DFT results

compound  system  method  remark  computed Δ(EC − EV) on doping for the host-like band edges [eV]
GaAs (F-43m) with Y replacing 3.12% of the Ga atoms (6.9×10²⁰ cm⁻³)  neutral dopants in a periodic supercell, undoped r2SCAN lattice parameters, without SOC  HSE06 on r2SCAN geometries  this method missed its lab check  0.084
Zn-site-doped InGaZnO4 (R3m, Sc/(Sc + Zn) = 6.25 at.%, N_Sc = 7.7×10²⁰ cm⁻³)  non-SOC calculation, crystal with distinct Ga and Zn layers, ordered array of charge-neutral dopants, undoped lattice constants from r2SCAN  TASK on r2SCAN geometries  the same calculation in HSE06 missed its lab check  0.054
Si3Ge (P-4m2) with Sb on 0.521% of the Si sites (1.9×10²⁰ cm⁻³)  ordered alloy, periodic array of neutral dopants, site beside 2 Si and 2 Ge, at the undoped r2SCAN lattice, site symmetry mm2, no spin-orbit coupling  LAK on r2SCAN geometries  the same calculation in HSE06 missed its lab check; another form is close in energy, and other methods may prefer it  -0.014
P-doped γ-InSe (space group R3m), 3.12% P on the Se sublattice, 5.3×10²⁰ cm⁻³  bulk layered, fixed cell of the undoped crystal (r2SCAN+rVV10), periodic neutral dopants, lower-half site (along z) with 3 In nearest neighbors, 3m site, SOC excluded  LAK on r2SCAN+rVV10 geometries  the same calculation in HSE06 missed its lab check; another form is close in energy, and other methods may prefer it  -0.079
cubic BN (F-43m) containing 2.7×10²¹ cm⁻³ substitutional Si on B sites (3.12% site fraction)  neutral dopants in a periodic supercell, undoped r2SCAN lattice parameters, without SOC  HSE06 on r2SCAN geometries  this method missed its lab check  -0.285
rutile GeO2 (P42/mnm) containing 2.2×10²¹ cm⁻³ substitutional Hf on Ge sites (6.25% site fraction)  neutral dopants in a periodic supercell, undoped r2SCAN lattice parameters, without SOC  TASK on r2SCAN geometries  the same calculation in HSE06 missed its lab check  0.320
ZnO:H (P6₃mc) with [H] = 5.9×10²⁰ cm⁻³ (1.39% of O sites)  neutral dopants in a periodic supercell, undoped r2SCAN lattice parameters, without SOC  LAK on r2SCAN geometries  the same calculation in HSE06 missed its lab check  0.113
GaAs (F-43m) with Zr replacing 3.12% of the Ga atoms (6.9×10²⁰ cm⁻³)  neutral dopants in a periodic supercell, undoped r2SCAN lattice parameters, without SOC  TASK on r2SCAN geometries  not checked against measurements  0.127
GaAs (F-43m) with Sc replacing 3.12% of the Ga atoms (6.9×10²⁰ cm⁻³)  neutral dopants in a periodic supercell, undoped r2SCAN lattice parameters, without SOC  LAK on r2SCAN geometries  the same calculation in HSE06 missed its lab check  0.104
I_Se-doped wurtzite CdSe (P63mc, 6.25% of Se sites, 1.1×10²¹ cm⁻³)  neutral dopants in a periodic supercell, lattice constants fixed at the undoped r2SCAN+rVV10 values, without SOC  LAK on r2SCAN geometries  the same calculation in HSE06 missed its lab check  0.001
GaN:Al (P6₃mc) with [Al] = 6.1×10²⁰ cm⁻³ (1.39% of Ga sites)  neutral dopants in a periodic supercell, undoped r2SCAN lattice parameters, without SOC  DFT (r2SCAN)  the same calculation in HSE06 missed its lab check  0.024
Zn2SnO4 (P4122) with substitutional W_Sn on 6.25% of Sn sites, 7.7×10²⁰ /cm³  neutral dopants in a periodic supercell, undoped r2SCAN lattice parameters, without SOC  TASK on r2SCAN geometries  the same calculation in HSE06 missed its lab check; dopant states pin the Fermi level, so the carrier count is an estimate  0.073